Computed values

At the rev-vdW-DF2 level, CH2C on (010)-oriented ScSi with a mixed Sc/Si terminating layer (crystal axes chosen so that c < a < b) shows a minimum bond length from adsorbed-species carbon to surface silicon of 1.88 Å, a minimum bond length from adsorbed-species carbon to surface scandium of 2.31 Å, a minimum bond length from adsorbed-species hydrogen to surface scandium of 2.19 Å, an adsorbate C–C bond length of 1.48 Å and a longest C–H bond in the adsorbed species of 1.14 Å. According to PBE0-D3(BJ), gaseous CoCl2(AsH3) has a Co-Cl bond length (central atom to ligand) of 2.131 Å, a Co-As bond length (central atom to ligand) of 2.511 Å, a q_IAO of the central Co of 1.13 e and a q_Bader(Co), central atom of 1.08 e. At the r2SCAN meta-GGA level, the Σ5 (001) twist grain boundary in rock-salt TiC (remark: not checked against measurements) shows a W_sep (to plain, relaxed crystal faces) of 1.57 J/m² and a perfect-crystal cleavage energy for the planes of the boundary of 3.57 J/m². According to r2SCAN meta-GGA, an O atom (bonded to 2 In and 2 Ga at 1.87 to 2.59 Å) in reduced-density amorphous InGaZnO4 (ρ = 5.53 g cm⁻³) (sample 4, generated by quenching, no defect introduced) (remark: such values missed their lab check; a learned potential made the glass) has a ¹⁷O C_Q of -2.38 MHz and an EFG asymmetry parameter η of 0.85. According to r²SCAN ΔSCF on r²SCAN+rVV10 geometries, an S atom (bonded to H and C, and to Hf of the surface; donating an H bond to O) of intact adsorbed BuSH on hydroxylated monoclinic HfO2(-111), with 2.3 terminal OH and 2.3 bridging OH per nm² (coverage 0.76 per nm²) (remark: not checked against measurements) has a core-level S 2p3/2 binding-energy shift (relative to S bonded to H and C in gaseous BuSH) of -0.81 eV, an initial-state part of the S 2p3/2 shift (relative to S bonded to H and C in gaseous BuSH) of 0.75 eV and a final-state (screening) part of the S 2p3/2 shift (relative to S bonded to H and C in gaseous BuSH) of -1.56 eV. At the r2SCAN meta-GGA level, the H2O/2OH defect from one additional water molecule in amorphous In-Ga-Zn-O (cation composition 2:1:1) (at a site beside a void where it rests at charge 0 as two hydroxyls, with O bonded to In at 2.14 Å, In at 2.14 Å, and O bonded to Zn at 2.06 Å, In at 2.12 Å) (remark: a learned potential made the glass; not checked against measurements, and a related check on crystals missed; one site in one model) shows an energy of the dissociated state (two OH groups) relative to the molecular state of -0.53 eV. At the rev-vdW-DF2 level, Ru(acac)(CO)2 adsorbed on Ru/Si-terminated CsCl-type RuSi(110) (acac: acetylacetonate) shows a minimum bond length from adsorbed-species ruthenium to surface silicon of 2.31 Å, a shortest bond from adsorbate Ru to surface Ru of 2.75 Å, a minimum bond length from adsorbed-species carbon to surface ruthenium of 2.04 Å, a longest C-C bond length in the adsorbate of 1.50 Å, a longest Ru–O bond in the adsorbed species of 2.11 Å and a longest C–O bond in the adsorbed species of 1.27 Å. According to DFT (PBEsol), Ti at the Ga position (Ti_{Ga}) in corundum-type gallium sesquioxide (defect charge of +1) has an interatomic separation r(Ti-O) for the 3 O atoms closest to Ti of 1.88 Å, a k_stretch(Ti–O) for the 3 nearest O atoms of 9.5 eV/Å², a titanium–oxygen separation for the 4th to 6th closest neighbouring oxygen atoms of 2.08 Å and a k_stretch(Ti–O) for the 4th–6th nearest O of 2.0 eV/Å². At the G0W0 from r²SCAN + r²SCAN relaxation energies level, Cu at an interstitial site (Cu_{i}) in alpha-aluminum(III) oxide (remark: a lower state may be missing; less sure for a partly filled d or f shell; the host's gap may be too narrow; not converged with the cell's size; not checked against measurements) shows a transition level ε(2+/+) measured from the VBM of 3.63 eV. According to HSE06 + a hydrogenic model with r²SCAN's band mass, S at the P position (S_{P}) in In4AsP3 (P-43m, cubic) (ordered alloy) (remark: this method missed its lab check) has a transition level ε(+/0) measured from the VBM of 1.15 eV and a donor ionization energy (+/0) of 0.00 eV. At the HSE06 on r²SCAN+rVV10 geometries level, antipolar orthorhombic (Pbca) ZrO2 with Ge on 6.25% of the cation sites (clamped to the polar phase's (001) plane at +1% biaxial strain, in its own lowest orientation, one quasi-random Zr30Ge2O64 cell) (remark: not checked against measurements) shows a calculated Eg (counting any defect levels) of 4.8 eV. According to optB88-vdW//rev-vdW-DF2, the reaction 16/3 RuAl(s) + [RuCl2(CO)3]2(g) → 2 Al2O3(s) + 22/3 Ru(s) + 6 C(s) + 2/3 [AlCl3]2(g) (remark: this method missed its lab check, putting depositions too far uphill) has an E_elec(products) − E_elec(reactants) of -20.83 eV, a free energy change of the reaction at 200 °C, 1 bar of each gas of -19.15 eV, a free energy change of the reaction at 300 °C, 1 bar of each gas of -18.81 eV and a free energy change of the reaction at 400 °C, 1 bar of each gas of -18.45 eV. According to HISS, ordinary Zn–O bond in the vicinity of the interface of amorphous HfO2 on amorphous InGaZn4O7 (0.2 Å into the amorphous HfO2 from interface 1, total charge 0, reaction: among the atoms of Zn-O + H2O, a step that breaks O-Hf and O-H and forms Ga-O, Zn-O, Zn-O, O-Hf and O-H) (remark: one path at one site in one model; a more direct path may be much lower; an end point may not be fully relaxed; not checked against measurements) has a forward activation energy of 0.87 eV. According to scalar-relativistic CCSD(T), an isolated neutral Os–Bi atom pair (spin treatment: unrestricted, state: lowest found) (remark: unlike r2SCAN's) has a net number of unpaired spins at a separation of 0.45 Å of 3. At the optB88-vdW//r²SCAN+rVV10 level, the reaction MoO2Cl2 → MoO2Cl* + Cl* at a full inhibitor layer of butanethiol (bound by BuSH → C4H9* + S* + ½ H2; 2.7 per nm²), less one molecule per cell, on W (110), bare (simulation cell cross-section 1.48 nm²) (remark: not checked against measurements) shows an adsorbed-product state energy with respect to the isolated reactants of -4.36 eV. At the DD-r²SCAN level, antisite Si on the C sublattice (Si_{C}) in 4H-carborundum (lowest formation energy configuration for each q) (remark: not checked against measurements) shows a lowest principal elastic dipole moment at charge +1 and EF = Ev (positive sign: defect expands the lattice) of 16.6 eV, an elastic dipole tensor, middle principal component, q = +1, EF at VBM, positive if the defect expands the lattice of 22.4 eV and a highest principal component of the elastic dipole tensor, P_max (charge state +1, Fermi level at the valence band maximum, positive for expansion of the host) of 25.4 eV. At the PBE0-D3(BJ)//ωB97X-D3(BJ) level, the gas-phase abstraction Ir(MeCp)(cod) + OH → Ir(cyclo[C(CH2)CHCHCHCH])(cod) + H2O (cod: 1,5-cyclooctadiene) (remark: the same calculation in ωB97M-V missed its lab check on transition metals' reaction enthalpies) shows a ΔrH(298 K) of -109.3 kJ/mol. According to transition-state theory with Eckart tunneling on PBE0-D3(BJ)//ωB97X-D3(BJ), the gas-phase protolysis Ru(C2H5)Cp(CO)2 + HN(CH3)2 → Ru(N(CH3)2)Cp(CO)2 + C2H6 (remark: the same calculation in ωB97M-V missed its lab check on rates) has a log10 k at 100 °C (high-pressure limit, k in cm³ molecule⁻¹ s⁻¹) of -44.1, a log10 k at 200 °C (high-pressure limit, k in cm³ molecule⁻¹ s⁻¹) of -38.2, a log10 k at 300 °C (high-pressure limit, k in cm³ molecule⁻¹ s⁻¹) of -34.2 and a log10 k at 400 °C (high-pressure limit, k in cm³ molecule⁻¹ s⁻¹) of -31.3. According to HSE06 on r²SCAN+rVV10 geometries, P42/nmc tetragonal Hf0.5Zr0.5O2, Mg on 3.12% of cation sites, compensating O vacancies on 1.56% of O sites (film constrained in plane to the (001) net of the polar phase, biaxially strained by -3%, own lowest-energy orientation, alloy modeled by one Zr16Hf15MgO63 SQS) (remark: the same calculation in r2SCAN+rVV10 missed its lab check) has an energy relative to the polar o-phase (Pca2_1) film of 1.3 meV per formula unit. According to RPBE on rescaled r²SCAN geometries, a freestanding (100) thin film (t = 0.44 nm) of CoSi (cobalt monosilicide) (P213, cubic) (thickness: 8 atomic layers, termination on both faces: Co/Si cut 1.32 Å above the next Co/Si layer, temperature: 300 K, current direction: more conductive in-plane <100>) (remark: not checked against measurements; functionals differ widely on its moments) has a ballistic conductance normalised to width of 3.05 G₀/nm, a ballistic conductance per unit cross-sectional area of 0.530 ×10¹⁵ S/m², a (G_bal/A)/(G_bal/A)_bulk of 7.04, a conductivity normalised by its bulk value at the same constant τ of 8.66 and a percentage of ballistic conductance carried by majority-spin electrons of 53 %. At the PBEsol ΔSCF on r²SCAN+rVV10 geometries level, a C atom (bonded to H and 2 C; C-C 1.39 to 1.40 Å; one of 2 alike) of gaseous aniline (free gas-phase molecule) shows a C 1s XPS binding energy on the vacuum scale with single-line experimental calibration of 289.96 eV and a C 1s chemical shift referenced to the carbon atom bonded to 4 H in the free CH4 molecule of -0.88 eV. According to PBE0-D3(BJ)//ωB97X-D3(BJ), the gas-phase DI channel e⁻ + VOBr2 → 2e⁻ + VBr2⁺ + O (remark: not checked against measurements) has a thermochemical onset at 0 K of 14.34 eV. At the PBEsol (partly with r²SCAN force constants) + T-matrix and Boltzmann transport level, C on B's site in BN (F-43m) (charge -1, C relaxed off the site, no free-carrier scattering, 1e20 defects/cm³) (remark: the same calculation in r2SCAN missed its lab check on dopants that give free carriers) shows a mean rate of pure mass-difference scattering of phonons by defects at 3 THz of 0.00021 ns⁻¹, a mean rate of pure mass-difference scattering of phonons by defects at 4 THz of 0.00070 ns⁻¹, a mean rate of pure mass-difference scattering of phonons by defects at 6 THz of 0.0038 ns⁻¹, a mean rate of pure mass-difference scattering of phonons by defects at 8 THz of 0.014 ns⁻¹, a mean rate of pure mass-difference scattering of phonons by defects at 12 THz of 0.098 ns⁻¹ and a mean rate of pure mass-difference scattering of phonons by defects at 16 THz of 0.48 ns⁻¹. According to BEEF-vdW on rev-vdW-DF2 geometries, an ordered monolayer of the thiol C4H10S (R-SH → RS* + ½ H2, R = butyl) on bare Ir(111) (3.93 molecules per nm², 1 per cell) (remark: this kind of calculation missed its lab check; such changes were mostly too negative) has a Φ_coated − Φ_uncoated of -1.83 eV.